DFT results

1. HfO2 (amorphous) between the (111) faces of two platinum electrodes, Hf atom (bonded to 5 O at 2.03 to 2.12 Å and 2 Pt at 2.95 to 3.15 Å; 4.2 Å from the defect's centre; 2.7 Å into the amorphous HfO2 from the electrode's outer plane) at H on O's site (1.9 Å into the amorphous HfO2 from the electrode's outer plane) in a stack: PBEsol ΔSCF on r2SCAN geometries (remark: atoms' shifts narrowly missed their lab check; one small model of the interface; the stack has a lower, rebuilt form; includes a wider rearrangement of the stack; atoms move off their sites; the oxide's binding energies are probably too high) Hf 4f BE shift vs. HfF4(g) (solid from E_F, gas from E_vac) -9.57 eV
2. metal-insulator-metal stack of monoclinic (010) HfO2 with (001) TiN electrodes and an additional oxygen dose of 7.5 × 10¹⁴ atoms/cm², Hf atom (bonded to 6 O at 1.99 to 2.17 Å; 2.0 Å from the defect's centre; 3.1 Å into the monoclinic HfO2(010) from the electrode's outer plane) at an O vacancy (4.1 Å into the monoclinic HfO2(010) from the electrode's outer plane) in a stack: r2SCAN ΔSCF (remark: atoms' shifts narrowly missed their lab check; one small model of the interface; includes a wider rearrangement of the stack; atoms move off their sites; the defect has rebonded away from its first site; a lower structure may be missing; the oxide's binding energies are probably too high) Hf 4f BE shift vs. HfF4(g) (solid from E_F, gas from E_vac) -8.60 eV